Simulation summary

When Ni3Be2Si4 in Imm2 is calculated with r2SCAN meta-GGA, the volume per atom is 12.2 A^3/atom.
We ran r2SCAN+rVV10 on Sr3Se8 in P21/c and found that its total magnetic moment per atom is 0.00 μB per atom.
We ran r2SCAN meta-GGA on orthorhombic Na2CaPd2 in Pnma and found that its mass density is 4.35 g/cc, its energy relative to the most stable decomposition products is 194 meV/atom, its cohesive energy per atom is 2.72 eV/atom and its N(EF) is 0.27 per eV per atom.
We ran r2SCAN+rVV10 on the (10-17) surface plane of hexagonal ordered In0.5Ga0.5S in P6_3mc (remark: may be polar) and found that its surface energy γ is 0.73 J/m2.
We ran DFT (PBEsol) on the (01-12) surface plane of trigonal CuPdTe2 in P-3m1 and found that its E_vac − EF is 4.81 eV.
We ran r2SCAN meta-GGA on cubic BaMgZn12 in Fm-3c (spin-orbit: if heavy) and found that its minimum over directions of the phonon-limited resistivity ρ at 300 K (r2SCAN, with SOC correction if any) is 24.09 μΩ·cm, its resistivity anisotropy ρ_max/ρ_min (r2SCAN, with any spin-orbit correction) is 1.00, its phonon-limited electrical resistivity at 77 K from the Ziman formula is 4.47 μΩ·cm, its relative increase in electron-phonon resistivity with temperature at 300 K in r²SCAN (spin-orbit correction included, if any) is 0.352 % per K, its r2SCAN Drude scattering time τ of electrons at 300 K, including any SOC correction is 15.8 fs and its ωp (r2SCAN + SOC correction, if any) is 3.59 eV.
When orthorhombic CuScInS4 in Imma is calculated with r2SCAN+rVV10, the modulus of elasticity in shear is 24 GPa and the Young's modulus is 65 GPa.
We ran r2SCAN+rVV10, with independent particles on hexagonal Re2Os in P6_3/mmc and found that its film extinction coefficient at 365 nm is 3.76 and its refractive index n of the film at 365 nm is 3.32.
When In4PbBi3 in P4mm is calculated with HSE06, intrinsic part, bands filled at 300 K, the σSH (HSE06, spin ∥ spin current) is 77 ħ/e S/cm.
We ran DFT (PBEsol) on the (10-1) surface plane of monoclinic SrSc3Te6 in C2/m and found that its E_vac − EF is 5.26 eV.
When monoclinic Ba2LaPN4 in P2_1/m (temperature: 300) is calculated with Boltzmann equation in PET-MAD, on a structure that the potential relaxed and DFT didn't, the mean LTC at 300 K (phonon Boltzmann equation, machine-learned force field) is 2.31 W m⁻¹ K⁻¹, the phonon thermal conductivity in the direction of highest conductivity at 300 K from Boltzmann transport calculations with an ML potential is 3.34 W m⁻¹ K⁻¹, the Boltzmann-transport lattice thermal conductivity κl along the poorest-conducting direction at 300 K from a machine-learned force field is 1.48 W m⁻¹ K⁻¹, the lattice thermal conductivity anisotropy ratio κ_max/κ_min at 300 K (BTE, machine-learned potential) is 2.26, the mean lattice contribution to the thermal conductivity at 300 K with all elements monoisotopic (Boltzmann equation, machine-learnt potential) is 2.32 W m⁻¹ K⁻¹ and the average fractional linewidth Γ/ω at T = 300 K from the phonon BTE with an ML potential is 1.74 %.
We ran r2SCAN meta-GGA on the (001) surface of TiPdPb in Fmm2 (remark: may be polar) and found that its surface energy γ is 1.29 J/m2.